HSE predicts that a Ge atom (bonded to 4 Ge at 2.45 to 2.46 Å; 6.9 Å into the Ge from the interface) in a stack of GeO₂-on-germanium system with (110) substrate orientation (remark: one small model of the interface) has a q_IAO(Ge) in the ground state of 0.00 e.

optB88-vdW on rev-vdW-DF2 geometries predicts that an ordered monolayer of the phosphonic acid C18H39O3P (R-PO(OH)2 → RPO3H* + H*, R = octadecyl, H* on a surface anion) on adsorbate-free Cu₂O(111) (3.23 × 10¹⁴ molecules/cm², 1 per cell) (remark: not checked against measurements; a non-stoichiometric surface may be more stable; includes a rearrangement of the surface) has a ΔE_rxn per molecule (vs uncoated surface + gas, negative if favourable) of -4.26 eV.

ωB97M(2)//PBE0-D3(BJ) predicts that the gas-phase reaction Al(NMe2)2 → Al(NMe2) + NMe2 (remark: not checked against measurements) has a bond dissociation enthalpy, ΔH_298 of 193.2 kJ mol⁻¹.

rev-vdW-DF2 predicts that the band of the Si-O stretch of OH bonded to Si (mixed with the motion of the slab's own bonds; Si-O stretch of O bonded to Hf and Si; one mode per cell) at the reacting site before the step O-H* + (O)2HfCl2* → (O)3HfCl* + HCl (earlier: HfCl4 binds at O-H and loses Cl as HCl, then the grafted group loses Cl as HCl to another O-H) on amorphous SiO2 with 4.1 OH per nm² (1.5 nm² cell) (remark: not checked against measurements; one small patch, and a learned potential made the glass) has an integrated IR absorption intensity per cell, polarised along the surface normal of 0.8 km/mol.

LAK on r2SCAN geometries gives a Ga atom (bonded to 4 O; 3.06 Å from the defect) at interstitial H (charge -1; as H on metal; nearest metals Ga at 1.7 Å, Zn at 1.8 Å, Zn at 2.7 Å, Ga at 3.0 Å and Ga at 3.1 Å) in amorphous indium gallium zinc oxide with an atomic ratio of In:Ga:Zn = 2:2:1 (remark: such values missed their lab check; a learned potential made the glass; usually not the lowest form at this charge; the sign means little, as η is near 1) a ⁷¹Ga QCC (C_Q) of -18.4 MHz.

r²SCAN predicts that ZrO₂:Er (Pca2₁, 6.25% cation-site substitution, 1.56% of O sites vacant for charge balance) (Zr₃₀Er₂O₆₃ SQS (one configuration), (001) film, in-plane strain +2% biaxial, single domain, long axis labelled 1, polarization axis labelled 3 with its sense taken from the fluorite parent) (remark: not checked against measurements) has a clamped-film piezoelectric coefficient d33,f along the film normal of -5.78 pm/V.

rev-vdW-DF2//r2SCAN+rVV10 predicts that the reaction N-H* + Ru(EtCp)(dmpd) → N-Ru(EtCp)* + Hdmpd (Ru(EtCp)(dmpd) = (2,4-dimethylpentadienyl)(ethylcyclopentadienyl)ruthenium) at a full inhibitor layer of butanal (bound by butanal → C4H8O*; 0.9 per nm²) on amorphous Si₃N₄ with 4.3 NH₂ and 4.3 NH per 100 Å² of surface (cell footprint 1.16 nm²) (remark: not checked against measurements; crowded by its periodic images; from a constrained structure, not a true saddle; its edge-sharing tetrahedra may be unusually reactive; one patch of a glass that a learned potential made; the slab has a lower form) has an E_TS − E_IS, with the adsorbed state as initial state (IS) of 1.51 eV.

r2SCAN+rVV10 predicts that a Sb_Se center in alpha-GeSe has a QTAIM charge of the Sb atom with the defect in the +1 charge state of 0.07 e, a QTAIM charge of the Sb atom with the defect in the 0 charge state of -0.12 e and a QTAIM charge of the Sb atom with the defect in the -1 charge state of -0.24 e.

B2GP-PLYP-D3(BJ)//ωB97X-D3(BJ) predicts that gaseous VO2F (name: fluorodioxovanadium) (remark: not checked against measurements; the double hybrid and the other functionals disagree) has an anion VDE of 2.22 eV.

HSE gives an O atom (bonded to 2 Ga at 1.84 to 1.88 Å and 1 In at 2.07 Å; 4.5 Å from the defect's centre; 4.3 Å into the amorphous InGaZnO4 from the interface) at an O vacancy (charge +2; 6.5 Å into the amorphous InGaZnO4 from the interface) in a stack of amorphous HfO₂/amorphous InGaZnO₄ heterostructure (remark: one small model of the interface) a q_IAO(O) in the ground state of -0.83 e.

PBEsol ΔSCF on r2SCAN geometries gives an Al atom (bonded to 6 O at 1.82 to 2.19 Å; 3.3 Å into the amorphous Al2O3 from the electrode's outer plane) in a stack of amorphous Al₂O₃ MIM capacitor with W(110) electrodes (remark: atoms' shifts narrowly missed their lab check; one small model of the interface; the stack has a lower, rebuilt form; the shift's zero is unsure by a few tenths of an eV; the frozen core made Al's shifts 12% off in test molecules) an Al 2p binding energy shift relative to the average in amorphous Al₂O₃ at 3 to 5.5 Å from the metal of -0.08 eV, an initial-state shift of the aluminum 2p binding energy from its average in the amorphous Al₂O₃ at distances of 3 to 5.5 Å from the metal of -0.01 eV and a final-state part of the Al 2p CLS (vs. a-Al₂O₃ mean, 3–5.5 Å from the metal) of -0.07 eV.

PBEsol (partly with r2SCAN force constants) + T-matrix and Boltzmann transport predicts that a Mg_Zr center in baddeleyite (ZrO₂) (charge state -2, free-carrier scattering neglected, defect concentration 1 × 10²⁰ cm⁻³, directionally averaged) (remark: the same calculation in r2SCAN missed its lab check on dopants that give free carriers; the defect's scattering is probably a little low; the host's anharmonic force constants fit less well than usual) has a κ_L (300 K, boundary MFP 20 nm) of 4.64 W/m·K, a κ_L (300 K, boundary MFP 100 nm) of 6.58 W/m·K and a κ_L (300 K, boundary MFP 1000 nm) of 8.51 W/m·K.